Computed values

Si(100)-(2×1), with one F on each dimer atom, etch step (*Si)2CF2 + F(g) → (*Si)CF3 + *Si• (F• breaking the C-Si back bond, from the C side; once the site has reacted with 1 F2; C in place of the reacting Si atom), 1.18 nm² cell / r2SCAN+rVV10 (remark: its electronic state is in doubt) / product-state length of the new C-F bond: 1.36 angstrom